Simulation summary

crystal & symmetry & method & remark & result \\
\hline
CoNi3Ge2Si2 & Pm & MACE-MPA-0 (machine-learned potential) & without LO-TO splitting & top optical phonon 338 cm-1 \\
In$_2$GaAlS$_6$ & R3, No. 146 & SevenNet-0 (machine-learned potential) & - & energy of formation -0.60 eV/atom \\